Crystal  Symmetry  Case  Theory  Result
rhombohedral GeTe  -  +2% biaxial strain in the (0001) plane, other dimensions held  DFT-PBEsol  energy relative to the unstrained cell 7.840 meV/atom; mean in-plane stress, positive in tension 2.269 GPa
fluorite-type AuIn2  -  +0.8% biaxial strain in the (001) plane  PET-OMat-S (machine-learned potential)  energy relative to the unstrained cell 0.791 meV/atom; mean in-plane stress, positive in tension 0.616 GPa
ScGaN2  P3m1  -3% biaxial strain in the (0001) plane  DFT-PBE  energy relative to the unstrained cell 19.50 meV/atom; mean in-plane stress, positive in tension -8.190 GPa
moissanite-6H (SiC)  -  +0.8% biaxial strain in the (11-20) plane  GFN1-xTB (tight binding)  energy relative to the unstrained cell 2.021 meV/atom; mean in-plane stress, positive in tension 3.554 GPa
half-Heusler TiNiSi  -  +2.4% uniaxial strain along [001], other dimensions held  PET-OMat-S (machine-learned potential)  energy relative to the unstrained cell 6.578 meV/atom; uniaxial stress, positive in tension 6.005 GPa
GaAs  -  +4.5% biaxial strain in the (001) plane  LAK  energy relative to the unstrained cell 33.22 meV/atom; mean in-plane stress, positive in tension 4.769 GPa
SnGeSSe  R3m  -1.5% biaxial strain in the (0001) plane  optB88-vdW  energy relative to the unstrained cell 2.874 meV/atom; mean in-plane stress, positive in tension -1.220 GPa
hexagonal diamond Si  -  +1.5% uniaxial strain along [11-20]  MACE-MPA-0 (machine-learned potential)  energy relative to the unstrained cell 1.930 meV/atom; uniaxial stress, positive in tension 2.000 GPa
fcc Ca  -  -4.5% biaxial strain in the (001) plane  PET-OMAD-S (machine-learned potential)  energy relative to the unstrained cell 11.38 meV/atom; mean in-plane stress, positive in tension -1.122 GPa
B6O  R-3m  -3% biaxial strain in the (0001) plane  DFT-PBEsol  energy relative to the unstrained cell 31.19 meV/atom; mean in-plane stress, positive in tension -23.62 GPa
GaAlBAs3  P3m1  +3% biaxial strain in the (11-20) plane  WC  energy relative to the unstrained cell 19.35 meV/atom; mean in-plane stress, positive in tension 5.035 GPa
Si2GeSn  Pmm2  +2.25% biaxial strain in the (001) plane  GFN1-xTB (tight binding)  energy relative to the unstrained cell 6.519 meV/atom; mean in-plane stress, positive in tension 1.894 GPa
fluorite-type HgF2  -  -2.4% uniaxial strain along [111], other dimensions held  PBE+D3(BJ)  energy relative to the unstrained cell 3.322 meV/atom; uniaxial stress, positive in tension -3.280 GPa
Cr3Si-type Nb3Sb  -  -3.6% uniaxial strain along [001], other dimensions held  DFT-PBE  energy relative to the unstrained cell 26.15 meV/atom; uniaxial stress, positive in tension -13.05 GPa
AlBN2  P-4m2  -1% biaxial strain in the (110) plane  PET-OMAD-S (machine-learned potential)  energy relative to the unstrained cell 2.175 meV/atom; mean in-plane stress, positive in tension -4.461 GPa
SrMg2Sb2  P-3m1  +1% biaxial strain in the (0001) plane  PET-OMat-S+D3(BJ) (machine-learned potential)  energy relative to the unstrained cell 1.670 meV/atom; mean in-plane stress, positive in tension 0.889 GPa
BaCO3  R3m  +3% uniaxial strain along [0001]  PBE+D3(BJ)  energy relative to the unstrained cell 0.725 meV/atom; uniaxial stress, positive in tension 0.721 GPa
CsAu  Pm-3m  +1% biaxial strain in the (001) plane, other dimensions held  PBEsol+D3(BJ)  energy relative to the unstrained cell 0.864 meV/atom; mean in-plane stress, positive in tension 0.429 GPa
Ge  -  +0.75% biaxial strain in the (001) plane  DFT-PBE  energy relative to the unstrained cell 0.945 meV/atom; mean in-plane stress, positive in tension 0.810 GPa
GeSi3  Fmm2  -1% uniaxial strain along [100]  GFN1-xTB (tight binding)  energy relative to the unstrained cell 0.883 meV/atom; uniaxial stress, positive in tension -1.198 GPa
Na3As-type Li3P  -  +1% biaxial strain in the (0001) plane  DFT-PBEsol  energy relative to the unstrained cell 0.807 meV/atom; mean in-plane stress, positive in tension 1.198 GPa
Ca3PCl3  Pm-3m  +3% biaxial strain in the (001) plane, other dimensions held  DFT-PBEsol  energy relative to the unstrained cell 14.26 meV/atom; mean in-plane stress, positive in tension 2.905 GPa
Ag  -  +3% shear strain between [110] and [001]  PET-MAD-S 1.6 (machine-learned potential)  energy relative to the unstrained cell 2.062 meV/atom; shear stress 1.269 GPa
c-BN  -  -1.5% biaxial strain in the (001) plane  DFT-r2SCAN  energy relative to the unstrained cell 8.063 meV/atom; mean in-plane stress, positive in tension -14.67 GPa